Computed values

At the r2SCAN+rVV10 level, Al₇Au₃Ho (space group R-3c) (remark: 4f moments left out) shows a magnetic moment of 0.00 μB/atom.